Calculated properties

Q: What does r2SCAN+rVV10 give for the 180° domain wall on (11-20) in wurtzite CdS (the armchair inversion boundary, at +3% biaxial strain across the polar axis) (remark: this method missed its lab check)?
A: The dilation across the domain wall is 10 pm.

Q: What does r2SCAN+rVV10 give for a 180° ferroelectric domain wall lying in the (31-40) plane of wurtzite GaN (an IDB* with a kink every 3½ cells, whose step moves those kinks, at +2% biaxial strain across the polar axis) (remark: this method missed its lab check)?
A: The dilation across the domain wall is 5 pm.

Task: estimate the r2SCAN+rVV10 result for a 180° ferroelectric domain wall lying in the (11-20) plane of wurtzite SiC (the armchair inversion boundary, at -2% biaxial strain across the polar axis) (remark: this method missed its lab check).
Answer: dilation across the domain wall 3 pm

Task: estimate the r2SCAN+rVV10 result for the 180° domain wall on (31-40) in wurtzite LiI (an IDB* with a kink every 3½ cells, whose step moves those kinks, at -3% biaxial strain across the polar axis) (remark: this method missed its lab check).
Answer: dilation across the domain wall 6 pm

Task: estimate the r2SCAN+rVV10 result for a 180° ferroelectric domain wall lying in the (11-20) plane of wurtzite CdSe (the armchair inversion boundary) (remark: this method missed its lab check).
Answer: dilation across the domain wall 13 pm

Q: What does r2SCAN+rVV10 give for a 180° ferroelectric domain wall lying in the (21-30) plane of wurtzite AlN (an IDB* with a kink every 2½ cells, whose step moves those kinks, at +3% biaxial strain across the polar axis) (remark: this method missed its lab check)?
A: The dilation across the domain wall is 4 pm.

Task: estimate the r2SCAN+rVV10 result for a 180° ferroelectric domain wall lying in the (31-40) plane of wurtzite ZnO (an IDB* with a kink every 3½ cells, whose step moves those kinks, at -2% biaxial strain across the polar axis) (remark: this method missed its lab check).
Answer: dilation across the domain wall 9 pm

Q: What does r2SCAN+rVV10 give for a 180° ferroelectric domain wall lying in the (31-40) plane of wurtzite ZnS (an IDB* with a kink every 3½ cells, whose step moves those kinks, at -4% biaxial strain across the polar axis) (remark: this method missed its lab check)?
A: The dilation across the domain wall is 8 pm.

Task: estimate the r2SCAN+rVV10 result for a 180° ferroelectric domain wall lying in the (11-20) plane of wurtzite BeO (the armchair inversion boundary, at -2% biaxial strain across the polar axis) (remark: this method missed its lab check).
Answer: dilation across the domain wall 2 pm